Q: What does DFT (r2SCAN) give for Ga$_3$Al$_8$ in C2/m?
A: The bulk elastic modulus is 82 GPa.

Task: estimate the r2SCAN+U result for K$_2$Mn(SO$_4$)$_2$·2H$_2$O in P$\bar{1}$.
Answer: elastic constant C$_{44}$ 13.7 GPa, elastic constant C$_{55}$ 23.7 GPa, elastic constant C$_{66}$ 13.0 GPa, elastic constant C$_{14}$ 6.0 GPa, elastic constant C$_{15}$ -0.4 GPa and elastic constant C$_{16}$ -5.6 GPa

Task: estimate the DFT (r2SCAN) result for Yb2PtGe6 in Amm2.
Answer: Fermi-level density of states g(E$_F$) in the presence of SOC 1.25 per eV per atom

Q: What does hybrid DFT (HSE06) give for Ca$_3$B$_2$N$_4$ in Cmce?
A: The calculated E$_g$^dir is 4.02 eV and the calculated band gap with SOC is 3.65 eV.